r²SCAN+rVV10 predicts that Ba3Li3Lu2O9Sc in C222_1 has a theoretical band-gap energy of 3.22 eV.

r2SCAN gives GeMg3S4Sc2 in C2/m a density of 3.23 g cm⁻³, an energy above the lowest-energy combination of other phases of 76 meV atom⁻¹ and a cohesion energy of 4.44 eV per atom.

r2SCAN predicts that CrPa2O8 in P-1 has a cell volume per atom of 14.9 Å^3/atom.

r²SCAN+rVV10 gives Bi3S4 in R-3m a formation enthalpy of -0.32 eV per atom.

r²SCAN+rVV10 gives a neutral vacant Ag site (VAg) in Ag2CsCuNa2Sb2 in C2/m (under silver-rich conditions) an energy of formation of 0.98 eV.

r²SCAN+rVV10 predicts that Ba2Ru3Ge3 in P63/mcm has a magnetic moment per atom of 0.00 μB/atom.

r2SCAN predicts that Mg4NbRh4Ga in Cmmm has a bulk modulus K of 98 GPa.

r2SCAN gives the (10-11) face of N3Ta4 in R-3m a surface energy σ of 2.69 J/m2.

r2SCAN gives Al5Ru3Zn in Fdd2 a bulk modulus K of 180 GPa.

HSE06 gives Li2S in P42/mnm a theoretical band-gap energy of 3.70 eV.

r2SCAN predicts that C4Hf4NNb in Imm2 has a bulk modulus K of 265 GPa.

RPBE predicts that the (100) face of Ba3O3Pb2 in Cmcm (remark: relaxed again to a volume 8% larger than its try's) has a H adsorption energy (RPBE) of 0.59 eV.

r2SCAN predicts that the (12-32) face of rhombohedral B13C2 has a surface energy σ of 2.95 J/m2.

r2SCAN gives As2CsPa in P-3m1 a bulk modulus K of 40 GPa.

HSE06 predicts that TlPbCdBr5 in P21/c has a theoretical band-gap energy of 3.09 eV.

r2SCAN predicts that Cu18Ga9GdIn8O36 in P-3m1 (remark: the magnetic order is undecided) has a maximum local moment m_max of 6.82 μB, a μ_0M_s of 0.09 T and an energy change from FM to the most stable non-FM ordering of 0.0 meV per magnetic atom.

r2SCAN gives BiHf2LuPt3Sn2 in C222_1 a bulk modulus K of 132 GPa.

r²SCAN+rVV10 predicts that Bi6Mo2O15 in P1 has a density of 8.02 g cm⁻³ and a cohesion energy of 4.65 eV per atom. Experimentally, Bi6Mo2O15 (P2/c) has a density of 7.6 g/cm³ (single crystal).

RPA, on RPBE's structures predicts that the (0001) face of NOTi6 in P-31c has a RPA adsorption energy of CO of -2.84 eV.

r²SCANh gives Sr4Bi2Te in I-42d a theoretical smallest valence-to-conduction band separation at the same k-point of 1.85 eV, a bandgap calculated with spin–orbit coupling (SOC) of 1.38 eV, a density of 5.76 g cm⁻³ and an energy above the lowest-energy combination of other phases of -16 meV atom⁻¹.

r2SCAN gives Ag23LiO32RuSb7 in C2 (remark: the magnetic order is undecided) a magnetic moment per atom of 0.05 μB/atom.

r2SCAN gives Al3Co2Os in P-3m1 an rms Fermi velocity of 6.55 10⁵ m/s, a Drude plasma frequency for E ∥ a of 4.73 eV, a plasma frequency along the b axis of 4.73 eV and a ħω_p,c of 3.20 eV.

HSE06 gives Ba10O41Tb20 in Pm (remark: 4f levels left out) a theoretical band-gap energy of 4.58 eV.

r2SCAN predicts that As2HfO7 in Cc has a cell volume per atom of 14.7 Å^3/atom.